Simulation summary

When diffusion of interstitial S in vanadium disilicide (VSi2) (P6_222) (on the way S takes a site of Si and pushes that atom out, at the highest saddle for diffusion within the (001) plane, S next to 2 V and 6 Si) is calculated with DFT-r2SCAN, the shortest S-V distance is 2.10 Å, the shortest S-Si distance is 2.13 Å, the distance of S from the nearest ideal V site is 1.66 Å and the length of S's hop is 0.63 Å.